At the r2SCAN meta-GGA level, a dilute Ti solute in alpha-WB (I41/amd) shows an E<sub>sol</sub>(Ti) of -2.50 eV, a Ti solution enthalpy at saturation of -0.22 eV and a change in crystal volume on incorporating a single titanium impurity of -0.6 Å3.
According to r2SCAN meta-GGA, dilute-limit Ti incorporation in Fe<sub>3</sub>Co (P4/mmm) has an E<sub>sol</sub>(Ti) of -0.34 eV, a Ti solution enthalpy at saturation of 0.27 eV and a change in crystal volume on incorporating a single titanium impurity of 3.3 Å3.